{"formula": "copper gallium iron oxide (Cu2GaFeO4)", "sg": "P-6m2", "xc": "MACE-MPA-0 (machine-learned potential)", "bulk modulus [GPa]": 133}
{"formula": "Fe5Co2Pd intermetallic", "sg": "R3m", "xc": "EAM (force field)", "bulk modulus [GPa]": 188}
{"formula": "Ga4P3Bi", "sg": "I-42m", "xc": "DFT-HSE06", "calculated smallest direct gap [eV]": 1.241}
{"formula": "Cu2MnSiS3Se", "sg": "Cm", "case": "external pressure of 2.5 GPa", "xc": "DFT (LDA)", "net magnetic moment [μB/atom]": 0.62}